According to PBE0@PBE, ordered In0.5Ga0.5S0.5Se0.5 (R3m) has a calculated band gap of 1.67 eV.